crystal & space group & case & functional & theoretical band gap Eg [eV] \\
\hline
MgCd2HgTe4 & P-42m & at 1 GPa & DFT-PBEsol & 0.68 \\
GaAl3P3As & Pmm2 & - & DFT-HSE06 & 2.11 \\
GaAl2BN4 & I-4 & at 9 GPa & DFT-HSE06 & 4.39 \\
ScGaAl2N4 & P-42m & - & DFT-PBEsol & 2.96 \\